{"formula": "cubic boron nitride", "case": "interstitial cobalt (Co_i), in the most stable geometry along its diffusion pathway", "xc": "DFT (r2SCAN)", "remark": "a rival form or path lies close; not checked against measurements", "relaxation volume in charge state 0 [Å3]": 16.5}
{"formula": "Li2AuGa", "sg": "F-43m, cubic", "xc": "PBEsol + Boltzmann transport", "remark": "the same calculation in r2SCAN missed its lab check", "intrinsic (phonon-limited) resistivity ρ at 295 K [micro-ohm cm]": 8.19, "intrinsic (phonon-limited) resistivity ρ at 373 K [micro-ohm cm]": 10.6, "intrinsic (phonon-limited) resistivity ρ at 673 K [micro-ohm cm]": 19.6}
{"formula": "Au", "sg": "Fm-3m", "case": "Ta on Au's site at the coherent twin boundary on (111)", "xc": "DFT (r2SCAN)", "remark": "this method missed its lab check", "change in fault energy per 1% of sites, estimated for a dilute random solid solution [mJ/m²]": 2.4}
{"formula": "Mo(110) with 0.9 F/nm² on the terrace", "case": "etch step *MoF2 + *F → MoF3(g) (the Mo is an adatom, and takes F from the terrace), 1.12 nm² slab cell", "xc": "rev-vdW-DF2//r²SCAN+rVV10", "remark": "not checked against measurements; a structure isn't fully relaxed; its electronic state is in doubt", "E_a,rev (from the adsorbed products) [eV]": 0.03}
{"formula": "bare (101) surface of anatase TiO2", "case": "ordered monolayer of the phosphonic acid C12H11O3P (R-PO(OH)2 → RPO3H* + H*, R = biphenyl-4-yl, H* on a surface anion)", "xc": "BEEF-vdW on rev-vdW-DF2 geometries", "remark": "not checked against measurements; a small difference, which magnifies errors; at one density or more, not every molecule is bonded to the surface; at one density or more, protons moved, so the layer isn't quite the equation's product", "reaction energy ΔE_r per molecule inserted into the monolayer (from 3.45 to 5.17 molecules/nm², negative if downhill) [eV]": 1.4}
{"formula": "the reaction Ti(Cp)* + H* → Ti* + CpH* on Si-terminated C49-TiSi2(021) (axes a < c < b)", "xc": "harmonic transition-state theory on r²SCAN+rVV10//rev-vdW-DF2", "remark": "the same calculation in rev-vdW-DF2 missed its lab check on barriers; only an estimate, as no saddle converged", "log10 of the forward rate constant in s⁻¹ at 200 °C, per site at unit coverages": -18.7, "log10 of the forward rate constant in s⁻¹ at 300 °C, per site at unit coverages": -13.0, "log10 of the forward rate constant in s⁻¹ at 400 °C, per site at unit coverages": -9.0, "log10 of the site-normalized backward rate constant in s⁻¹ at unit coverages, 300 °C": 6.1}
{"formula": "dissociation of adsorbed CH3CH2CH2CH into adsorbed CH3CH2CH2C and H on the Ni/Si-terminated NiSi(111) surface", "xc": "r²SCAN+rVV10//rev-vdW-DF2", "remark": "not checked against measurements", "reaction energy at infinite separation of the adsorbed species [eV]": -0.01}
{"formula": "gas-phase dissociative ionization e⁻ + GeMe2(NH2)2 → GeMe(NH2)2⁺ + CH3 + 2 e⁻", "xc": "r²SCAN-D4//ωB97X-D3(BJ)", "remark": "not checked against measurements", "thermodynamic threshold energy at 0 K [eV]": 9.00}
{"formula": "a free-standing (010) film of 6 cation layers cut from monoclinic (P21/c) Hf0.5Zr0.5O2", "case": "Hf and Zr in alternate planes, in-plane lattice relaxed, with areas as cut, bare", "xc": "r²SCAN+rVV10", "remark": "not checked against measurements", "effective coordination number (ECoN) of cation layer 1 from the higher-vacuum-level surface": 5.2, "effective coordination number (ECoN) of cation layer 2 from the higher-vacuum-level surface": 6.5, "effective coordination number (ECoN) of cation layer 3 from the higher-vacuum-level surface": 6.6, "effective coordination number (ECoN) of cation layer 4 from the higher-vacuum-level surface": 6.6, "effective coordination number (ECoN) of cation layer 5 from the higher-vacuum-level surface": 6.4, "effective coordination number (ECoN) of cation layer 6 from the higher-vacuum-level surface": 5.2}
{"formula": "cubic aluminium antimonide", "case": "interstitial carbon (C_i)", "xc": "DD-RSH-CAM", "remark": "a lower state may be missing; this method missed its lab check", "most positive stable charge state [e]": 1, "lowest value of q among the stable charge states [e]": -2}
{"formula": "Si(100)-(2×1), with one Cl on each dimer atom", "case": "etch step (*Si)GeCl3 + Cl(g) → *Si• + GeCl4(g) (Cl• breaking the last Ge-Si back bond, from the Ge side; once the site has reacted with 2 Cl2; Ge in place of the reacting Si atom), 1.18 nm² cell", "xc": "r²SCAN+rVV10", "remark": "not checked against measurements; includes the strain of a crowded layer; its electronic state is in doubt; without the halogen atom's spin-orbit coupling", "reaction energy before product desorption, relative to the separated reactants [eV]": -4.05}
{"formula": "pristine rutile SnO2(110)", "case": "reaction Sn* + 4 CH3OH(g) → Sn vacancy holding 4 H + Sn(OCH3)4(g) at a top Sn atom (originally bonded to 5 O), 1.29 nm² slab cell", "xc": "HSE06-D3(BJ)//r²SCAN+rVV10", "remark": "r2SCAN+rVV10 missed its lab check on which materials etch; sensitive to the slab's thickness", "total reaction energy per atom removed [eV]": -0.11}
{"formula": "the reaction CCHCH(C)O* → CCHCHC* + O* on Ir(211)", "xc": "RPBE//rev-vdW-DF2", "remark": "not checked against measurements", "reaction energy at infinite separation of the adsorbed species [eV]": -1.36}
{"formula": "splitting of adsorbed Ta(NH3)I into adsorbed Ta(NH3) and one iodine adatom on the nitrogen-terminated (10-11) plane of epsilon-phase TaN", "xc": "optB88-vdW//rev-vdW-DF2", "remark": "this method puts whole depositions too far uphill", "reaction energy at infinite separation of the adsorbed species [eV]": 0.01}
{"formula": "*SiH4 + *Cl → *SiH3 + *HCl on the mixed Si/Ti-terminated Ti5Si3(0001) surface", "xc": "optB88-vdW//rev-vdW-DF2", "remark": "the same calculation in rev-vdW-DF2 missed its lab check; the program warned about an electronic state", "activation barrier with respect to the separately adsorbed reactants [eV]": 3.15}
{"formula": "bare Cu(111) surface", "case": "reaction HfI4 → HfI3* + I* at a full inhibitor layer of 3-hexyne (bound by hexyne → C6H9* + ½ H2; 2.7 per nm²), lateral cell area 1.48 nm², under 10 Pa of gas", "xc": "transition-state theory on rev-vdW-DF2//r²SCAN+rVV10", "remark": "not checked against measurements; the inhibitors move aside, over an unknown barrier; the product can fall back, so it assumes a further step that takes 1 s; with estimated vibrations", "base-10 logarithm of the per-site net rate in s⁻¹ at 150 °C, assuming no competing reactions": -4.0, "base-10 logarithm of the per-site net rate in s⁻¹ at 250 °C, assuming no competing reactions": -5.8, "base-10 logarithm of the per-site net rate in s⁻¹ at 350 °C, assuming no competing reactions": -7.0}
{"formula": "IGZO", "sg": "R3m, rhombohedral", "case": "platinum-on-indium substitution (PtIn), ordered model, q = +1, n_def = 1×10²⁰ cm⁻³, T = 300 K, BTE-RTA without phonon-carrier scattering", "xc": "PBEsol (partly with r²SCAN force constants) + T-matrix and Boltzmann transport", "remark": "the same calculation in r2SCAN missed its lab check on dopants that give free carriers; the defect's scattering is probably a little low; the real, disordered material conducts heat much less well", "50% accumulation frequency of the lattice thermal conductivity [THz]": 1.6, "mean free path below which phonons carry 50% of the heat [nm]": 220}
{"formula": "TaF5/a-SiO2 with 4.1 surface OH groups per nm²", "case": "not dissociated, surface concentration 0.69E14 cm-2", "xc": "rev-vdW-DF2//r²SCAN+rVV10", "remark": "the same calculation in r2SCAN+rVV10 missed its lab check; one small patch, and a learned potential made the glass; counts from the monomer, though the vapour can be largely dimers; the surface is metastable, as it has a lower form", "electronic adsorption energy ΔE_ads, exothermic negative [eV]": -1.18}
{"formula": "dissociative (e,2e) ionization of gas-phase Al(OH)2 to OH⁺ and neutral Al(OH)", "xc": "B2GP-PLYP-D3(BJ)//ωB97X-D3(BJ)", "remark": "not checked against measurements", "thermodynamic threshold energy at 0 K [eV]": 16.32}
{"formula": "reaction Ru(cyclo[CH2CHCHCHCHCH])(C6H6)* → Ru(C6H6)* + cyclo[CH2CHCHCHCHCH]* on Ru/Si-terminated CsCl-type RuSi(110)", "xc": "RPBE//rev-vdW-DF2", "activation energy from the adsorbed reactant [eV]": 0.73}
{"formula": "isolated slab with 6 metal-atom layers built from bulk P42/nmc HfO2 in the (001) orientation", "case": "indices based on a 3.6 × 3.6 × 5.2 Å unit cell, F substituted for 1 O per 25 Å² on each face, 2 F per O removed", "xc": "one-shot HSE06 on r²SCAN+rVV10 orbitals and geometries", "remark": "not checked against measurements; the film left that phase as it relaxed, and what it became depends on the search; the k-mesh can miss a band edge", "two-surface average ionization energy (IE) [eV]": 9.07, "electron affinity E_vac − E_C (avg. of both sides) [eV]": 2.80, "theoretical energy gap (counting any surface states) [eV]": 6.27}
{"formula": "scandium trialuminide", "sg": "Pm-3m, cubic", "case": "unsupported nanowire of diameter 0.46 nm with its axis along [100], made, 4 atoms per unit cell, composition Al3Sc", "xc": "PBEsol on rescaled r²SCAN geometries", "remark": "this method missed its lab check on elements' work functions", "electron work function [eV]": 3.66}
{"formula": "gas-phase dissociative electron attachment e⁻ + GaCp → Ga⁻ + Cp", "xc": "PBE0-D3(BJ)//ωB97X-D3(BJ)", "remark": "not checked against measurements; an atom's spin-orbit lowering may be too small", "thermodynamic threshold energy at 0 K [eV]": 3.27}
{"formula": "pristine Al(111)", "case": "C atom (in C8H10O2Ru; bonded to 3 C and Ru; one of 2 alike) of the adsorbed product of the step Ru(dmbd)(CO)3 → Ru(dmbd)(CO)2* + CO* (dmbd = 2,3-dimethylbutadiene), at a coverage of 0.91/nm²", "xc": "RPBE ΔSCF on r²SCAN+rVV10 geometries", "remark": "not checked against measurements; the product may have lower forms", "core-level C 1s binding-energy shift (relative to C bonded to 3 C and Ru in gaseous Ru(dmbd)(CO)3, after adding the adsorbate-free surface's work function) [eV]": -1.83}
{"formula": "aqueous conversion of [Mg(C2H6O7P2)(H2O)4] (octahedral, singlet, ligand bound by 2 phosphoryl O, protonated at alcohol O and phosphoryl O ×2) to [Mg(C2H6O7P2)(H2O)3] (octahedral, singlet, ligand bound by 1 alcohol OH and 2 phosphoryl O, protonated at coordinated alcohol O and phosphoryl O ×2)", "case": "balanced by liquid water; ligand, in any protonation state: 1-hydroxyethane-1,1-diphosphonate", "xc": "r²SCAN-D4/SMD//B3LYP-D4 with no outer waters", "remark": "not checked against measurements", "standard Gibbs energy change at 25 °C [kJ/mol]": 8.3}
{"formula": "Sr-doped polar orthorhombic ZrO2 (Pca2₁) with Sr on 3.12% of cation sites and charge-compensating vacancies on 1.56% of O sites", "case": "(111) thin film, in-plane biaxial strain -1%, one Zr31SrO63 quasirandom supercell, homogeneous ferroelectric switching along the polar/spacer layer-exchange path", "xc": "DFT (PBEsol)", "remark": "not checked against measurements", "ferroelectric switching barrier [meV per formula unit]": 43.6, "E_reversed − E_initial (dopants fixed in place) [meV per formula unit]": 26.3, "spontaneous polarisation along c, taken as half the switched charge [μC/cm²]": 51.0}
{"formula": "dissociative electron attachment to gas-phase MoClBr3 yielding Cl⁻ and MoBr3", "xc": "r²SCAN-D4//ωB97X-D3(BJ)", "remark": "not checked against measurements", "thermodynamic threshold energy at 0 K [eV]": 0.13}
{"formula": "sapphire (aluminium oxide)", "case": "nitrogen-on-oxygen substitution (NO), orientationally averaged, +5 charge state, N displaced on relaxation into an interstitial–vacancy-like pair, without phonon–carrier scattering", "xc": "PBEsol (partly with r²SCAN force constants) + T-matrix and Boltzmann transport", "remark": "the same calculation in r2SCAN missed its lab check on dopants that give free carriers; the defect's scattering is probably a little low", "lattice contribution to the thermal conductivity at 300 K with 1 × 10¹⁷ defects per cm³ [W/(m K)]": 36.4, "κ_ph (T = 300 K, n_def = 1 × 10¹⁸ cm⁻³) [W/(m K)]": 36.2, "κ_ph (T = 300 K, n_def = 1 × 10¹⁹ cm⁻³) [W/(m K)]": 33.9, "lattice thermal conductivity κ_L (300 K, 1e20 defects/cm³) [W/(m K)]": 23.5, "phonon thermal conductivity at 300 K and a defect density of 1 × 10²¹ cm⁻³ [W/(m K)]": 11.0}
{"formula": "W(001)/orthorhombic Hf0.5Zr0.5O2/W(001) stack", "case": "W atom (bonded to 13 W at 2.65 to 3.29 Å and 1 Hf at 3.47 Å; 1.4 Å into the electrode from the electrode's outer plane that the polarization points towards) in a stack", "xc": "LAK ΔSCF on r²SCAN geometries", "remark": "atoms' shifts narrowly missed their lab check; one small model of the interface", "binding energy of the tungsten 4f7/2 core level from the Fermi energy, calibrated using one experimental line [eV]": 31.05, "W 4f core-level shift relative to the mean binding energy inside the electrode [eV]": 0.04}
{"formula": "HfF4 surface with (100) orientation", "case": "reaction Hf* + F* + Sn(acac)2(g) → Hf(acac)* + SnF(acac)(g) at a top Hf atom (originally bonded to 6 F), 1.52 nm² slab cell", "xc": "r²SCAN+rVV10", "remark": "not checked against measurements", "reaction energy of the ligand's uptake [eV]": -1.48}
{"formula": "Ge (Fd-3m) with Al on 1.56% of the Ge sites (6.8×10²⁰ cm⁻³)", "case": "periodic array of neutral dopants, at the undoped r2SCAN lattice, no spin-orbit coupling, conduction band edge taken at L", "xc": "HSE06 on r²SCAN geometries", "remark": "not checked against measurements", "free holes per dopant": 1}
{"formula": "adlayer of TiCp on N/Ti-terminated TiN(100)", "case": "slab cell with a surface area of 1.34 nm²", "xc": "RPBE//rev-vdW-DF2", "remark": "not checked against measurements; at best metastable in rev-vdW-DF2", "integral formation energy per adsorbate at 3.0 nm⁻², Ti(s)/CH4(g)/H2(g) references [eV]": 6.15, "integral formation energy per adsorbate at 4.5 nm⁻², Ti(s)/CH4(g)/H2(g) references [eV]": 6.64}